Calculated properties

SrNb (space group Pbcm, no. 57) by r2SCAN -> energy of formation 0.04 eV per atom
Ge3WN6 (space group Cm) by r2SCAN -> energy of formation -0.02 eV per atom
Co3In (space group P4/nmm) by r2SCAN -> energy of formation 0.04 eV per atom
HoMnPS (space group P-3m1, no. 164) by r2SCAN+rVV10 -> energy of formation -1.47 eV per atom
BiInTe2 (space group R-3m, no. 166) by rev-vdW-DF2 -> energy of formation -0.25 eV per atom
LaFeSiH (space group Pnma, no. 62) by r2SCAN -> energy of formation -0.45 eV per atom
Nb6Si (space group P63/mmc, no. 194) by r2SCAN -> energy of formation -0.14 eV per atom
Zn3Sn3P4 (space group P1) by r2SCAN+rVV10 -> energy of formation -0.20 eV per atom